Q: What does r²SCAN give for BaAg<sub>2</sub>CuF<sub>6</sub> in P2<sub>1</sub>/c?
A: The ΔH<sub>f</sub> is -2.21 eV atom⁻¹.

Q: What does r²SCAN give for RbK(OH)Cl in P21/m?
A: The ΔH<sub>f</sub> is -1.74 eV atom⁻¹.

Task: estimate the r²SCAN result for Ca<sub>2</sub>Pt<sub>6</sub>GeAs in Pmmn.
Answer: ΔH<sub>f</sub> -0.77 eV atom⁻¹

Task: estimate the r²SCAN result for Rh2SnBi in P21/c.
Answer: ΔH<sub>f</sub> -0.35 eV atom⁻¹

Q: What does r²SCAN give for TiTaNbRh in P4mm?
A: The ΔH<sub>f</sub> is -0.37 eV atom⁻¹.

Q: What does r²SCAN+U give for K<sub>4</sub>TlPu<sub>3</sub>O<sub>12</sub> in I4/m?
A: The ΔH<sub>f</sub> is -2.32 eV atom⁻¹.

Task: estimate the r²SCAN result for ordered SrMg<sub>0.5</sub>Zn<sub>0.5</sub>Cu<sub>3</sub> in C2/m.
Answer: ΔH<sub>f</sub> -0.04 eV atom⁻¹

Task: estimate the r²SCAN result for Lu<sub>4</sub>(Te<sub>4</sub>O<sub>10</sub>)(SO<sub>4</sub>)<sub>4</sub> in P-1.
Answer: ΔH<sub>f</sub> -2.08 eV atom⁻¹

Task: estimate the r²SCAN result for CeNiGa in P-62m.
Answer: ΔH<sub>f</sub> -0.60 eV atom⁻¹

Q: What does r²SCAN+rVV10 give for BaAu<sub>2</sub>Bi<sub>2</sub> in P4/nmm?
A: The ΔH<sub>f</sub> is -0.56 eV atom⁻¹.

Q: What does r²SCAN give for ordered Zr<sub>0.5</sub>Ti<sub>0.5</sub>Sb<sub>0.5</sub>As<sub>0.5</sub> in P6<sub>3</sub>mc?
A: The ΔH<sub>f</sub> is -0.99 eV atom⁻¹.

Q: What does r²SCAN+rVV10 give for Rb<sub>3</sub>LaCl<sub>6</sub> in R-3?
A: The ΔH<sub>f</sub> is -2.49 eV atom⁻¹.

Q: What does r²SCAN give for ZrSnGe in Cmcm?
A: The ΔH<sub>f</sub> is -0.48 eV atom⁻¹.

Task: estimate the r²SCAN result for Nb4VGa3 in I4/mcm.
Answer: ΔH<sub>f</sub> -0.40 eV atom⁻¹

Task: estimate the r²SCAN result for CaAuZn11 in C2/m.
Answer: ΔH<sub>f</sub> -0.18 eV atom⁻¹

Q: What does r²SCAN give for NaPd(SO<sub>4</sub>)<sub>2</sub> in C2/m?
A: The ΔH<sub>f</sub> is -1.34 eV atom⁻¹.